Q: What does rev-vdW-DF2 give for the band of the Sn-O stretch of OH bonded to Sn (one mode per cell) at the reacting site after the step Sn-O-H* + HfCl4 → Sn-O-HfCl3* + HCl (earlier: SnCl4 binds at O-H and loses Cl as HCl, then H2O replaces the grafted group's Cl with OH, releasing HCl (three times)) on (101) surface of α-cristobalite SiO₂ with 4.9 Q³ silanols/nm² (A_cell = 1.6 nm²) (remark: such values missed their lab check in r2SCAN+rVV10; the product may have lower forms)?
A: The harm. freq. is 566 1/cm.